DFT results

| formula | symmetry | case | method | remark | result |
|---|---|---|---|---|---|
| InGaZnO4 in the amorphous phase | - | O atom (bonded to 1 In, 2 Ga and 1 Zn; 3.17 Å from the defect) at an O vacancy holding one H (charge -1; as H on metal; the missing O was bonded to 1 In, 1 Ga and 2 Zn; nearest metals Ga at 1.7 Å, Zn at 2.0 Å, Zn at 2.4 Å, In at 3.1 Å and Ga at 3.2 Å) | r2SCAN | not checked against measurements; a learned potential made the glass; it may ionize in a larger cell; metals trap two of the electrons, and in HSE06 such forms are almost never as stable as charge +1; without the cell's charged background, about 0.2 eV higher per unit of positive charge; with the core hole its sign may differ | initial-state O 1s core-level binding energy shift relative to the O average in the defect-free film 0.73 eV; ΔEB(O 1s, initial state) with respect to the same site in the defect-free cell 0.28 eV |
| IrO2 | P42/mnm | dissolved Al, rich limits set by the pure elements or spontaneous vacancies, ignoring other compounds | RPBE on r²SCAN geometries | not checked against measurements | equilibrium interstitial diffusion activation energy Q in the Ir-rich limit, measured from its lowest-energy site 5.01 eV; equilibrium interstitial diffusion activation energy Q in the O-rich limit, measured from its lowest-energy site 6.84 eV |
| α-quartz silicon(IV) oxide | - | P-P pair (P_Si–P_Si), charge +1, spin 1/2, about C1 symmetry, nucleus: O with 2 P at 1.50 to 1.93 Å, 1.93 Å from the atom with the most spin | HSE06 | this charge is never the stable one | p-orbital spin population in the atom's PAW sphere 0.117 electrons |
| H-terminated Ge(100)-(2×1) (one H per dimer atom) | - | etch step (*Ge)2(*GeH)GeF + HF(g) + HF(g) → (*Ge)2GeF2 + *GeH2 + HF(g) (HF breaking the Ge-Ge dimer bond, with a second HF as the proton's relay), 1.28 nm² surface cell | transition-state theory on rev-vdW-DF2//r²SCAN+rVV10 | r2SCAN+rVV10 missed its lab check on barriers; a higher saddle may lie on the way | log10 of the forward rate constant (s⁻¹) at 25 °C, starting from the adsorbed reactant -11.2; log10 of the forward rate constant (s⁻¹) at 250 °C, starting from the adsorbed reactant -1.1; log10 of the forward rate constant (s⁻¹) at 600 °C, starting from the adsorbed reactant 4.3 |
| interstitial N at the (011) twin boundary in C54 TiSi2 | - | Γ = 1/1.13 atoms/nm², orthorhombic axes labelled so that a < b < c | PBEsol | not checked against measurements; the fracture surfaces are metastable | change in ideal work of separation per segregant atom, Rice-Wang thermodynamic model, segregant at its most favourable site on either fracture surface (negative if embrittling) -2.48 eV |
| boron adatom on the silicon-terminated CoSi2(111) surface | - | - | r²SCAN+rVV10//rev-vdW-DF2 | the same calculation in rev-vdW-DF2 missed its lab check | formation energy ΔEf with respect to gaseous BH3 and H2 -0.26 eV |
| trichromium silicide | Pm-3n | random substitution of silicon by chromium, defect-to-lattice-site ratio 6.2:100, corresponding to 25% of the silicon positions | PBEsol | - | g(EF), electronic density of states per atom at the Fermi level 0.80 states/(eV atom) |
| amorphous In-Ga-Zn oxide (In:Ga:Zn = 1:1:4) | - | O atom (bonded to 1 In, 1 Ga and 2 Zn at 1.90 to 2.17 Å), defect-free, quenched sample 1 | LAK on r²SCAN geometries | such values missed their lab check; a learned potential made the glass | C_Q(¹⁷O) -2.18 MHz |